Calculations on tetragonal Co3Au5Ga4 (space group P4/mmm, No. 123) with r²SCAN yield a magnetic moment per atom of 0.08 μB per atom. With r2SCAN+D3, we obtain for lonsdaleite (C) (space group P63/mmc, No. 194) a ρ_calc of 3.55 g/cm³ and an energy above the convex hull of competing phases of 124 meV per atom. Measurements on C (graphite, P63/mmc) find a density of 2.22 g/cm³ (293 K). Calculations on AgAlP2Se6 (space group P-31c) (start: r²SCAN) with GW (G₀W₀@r2SCAN) yield a calculated band gap of 2.25 eV. As measured, AgAlP2Se6 (monoclinic) has a band gap of 2.42 eV. With r2SCAN+rVV10, we obtain for hexagonal YMn6Sn6 (space group P6/mmm, No. 191) a ΔEf of -0.23 eV/atom. Calculations on cubic Eu2Pd6B (space group Fm-3m, No. 225) with r²SCAN yield a magnetic moment per atom of 0.00 μB per atom. Calculations on NiRh3AlSi3 (space group P21) with r²SCAN yield a magnetic moment per atom of 0.00 μB per atom. With r²SCAN, we obtain for rhombohedral PbGeF6 (space group R-3m, No. 166) a ρ_calc of 6.40 g/cm³, an energy above the convex hull of competing phases of -76 meV per atom and a cohesive energy (E_coh) of 4.18 eV/atom. Calculations on orthorhombic Sr2CrOsO6 (space group Pmma, No. 51) with r2SCAN+U yield a ρ_calc of 7.15 g/cm³ and an energy above the convex hull of competing phases of 28 meV per atom. Calculations on rhombohedral TlYSe2 (space group R-3m, No. 166) with r2SCANh yield a cell volume per atom of 29.1 Å3/atom. With derived from G₀W₀@HSE06, we obtain for monoclinic CsPdThCl7 (space group Pm, No. 6) (start: HSE06) an Eg(G0W0) − Eg(HSE06) of 1.42 eV. Calculations on tetragonal Ta5Ni2C3 (space group I4/mmm, No. 139) with r²SCAN yield a magnetic moment per atom of 0.00 μB per atom. Calculations on triclinic Gd3NCl6 (space group P-1, No. 2) with r2SCAN+rVV10 (remark: the magnetic order is undecided) yield a largest site-resolved magnetic moment of 6.87 Bohr magnetons, a μ_0M_s of 0.33 T and an energy of the lowest non-ferromagnetic order relative to the ferromagnetic state of -2 meV per magnetic atom.